DFT results

amorphous 1:1:4 indium-gallium-zinc oxide, Zn atom (bonded to 4 O; 3.60 Å from the defect) at an O vacancy (charge 0; the missing O was bonded to 2 Ga and 1 Zn; nearest metals Ga at 1.4 Å, Ga at 1.6 Å, Zn at 1.7 Å, Ga at 3.1 Å and Ga at 3.5 Å) by LAK on r2SCAN geometries (remark: such values missed their lab check; a learned potential made the glass) → quadrupole coupling C_Q of ⁶⁷Zn -13.8 MHz
amorphous 1:1:2 indium-gallium-zinc oxide, Zn atom (bonded to 4 O at 1.94 to 2.02 Å), quenched, defect-free, sample ID 3 by r2SCAN (remark: such values missed their lab check; a learned potential made the glass) → quadrupole coupling C_Q of ⁶⁷Zn -5.7 MHz, field-gradient asymmetry η 0.29
amorphous 1:3:6 indium-gallium-zinc oxide, Zn atom (bonded to 5 O at 1.92 to 2.22 Å), quenched, defect-free, sample ID 2 by r2SCAN (remark: such values missed their lab check; a learned potential made the glass) → quadrupole coupling C_Q of ⁶⁷Zn -14.8 MHz, field-gradient asymmetry η 0.69
amorphous indium-zinc oxide (1:3 In:Zn), Zn atom (bonded to 5 O; 3.75 Å from the defect) at an O vacancy (charge +2; the missing O was bonded to 3 In and 1 Zn; nearest metals Zn at 1.7 Å, In at 2.6 Å, In at 2.7 Å, In at 2.8 Å and Zn at 3.2 Å) by r2SCAN (remark: such values missed their lab check; a learned potential made the glass; includes a lasting rearrangement of the glass) → quadrupole coupling C_Q of ⁶⁷Zn 20.1 MHz, field-gradient asymmetry η 0.51
amorphous indium-zinc oxide (1:5 In:Zn), Zn atom (bonded to 4 O; to 5 O without the defect; 3.64 Å from the defect) at an O vacancy (charge 0; the missing O was bonded to 3 In and 2 Zn; nearest metals In at 1.5 Å, Zn at 2.2 Å, Zn at 2.3 Å, In at 2.6 Å and In at 2.6 Å) by LAK on r2SCAN geometries (remark: such values missed their lab check; a learned potential made the glass) → quadrupole coupling C_Q of ⁶⁷Zn 27.3 MHz
amorphous 4:2:3 indium-gallium-zinc oxide, Zn atom (bonded to 4 O; 2.10 Å from the defect) at an O vacancy (charge +2; the missing O was bonded to 1 In, 1 Ga and 1 Zn; nearest metals Zn at 2.1 Å, Ga at 2.4 Å, In at 2.5 Å, In at 3.0 Å and Zn at 3.0 Å) by HSE06 on r2SCAN geometries (remark: such values missed their lab check; a learned potential made the glass) → quadrupole coupling C_Q of ⁶⁷Zn -24.1 MHz
amorphous InGaZnO₄ with a low mass density of 5.53 g cm⁻³, Zn atom (bonded to 5 O at 1.86 to 2.47 Å), quenched, defect-free, sample ID 3 by r2SCAN (remark: such values missed their lab check; a learned potential made the glass) → quadrupole coupling C_Q of ⁶⁷Zn -37.8 MHz, field-gradient asymmetry η 0.62
amorphous Ga-Zn oxide (Ga:Zn = 5:1), Zn atom (bonded to 4 O; to 5 O without the defect; 2.36 Å from the defect) at an O vacancy (charge +2; the missing O was bonded to 3 Ga and 1 Zn; nearest metals Ga at 1.9 Å, Zn at 2.4 Å, Ga at 2.4 Å, Ga at 2.5 Å and Ga at 3.2 Å) by LAK on r2SCAN geometries (remark: such values missed their lab check; a learned potential made the glass) → quadrupole coupling C_Q of ⁶⁷Zn -27.3 MHz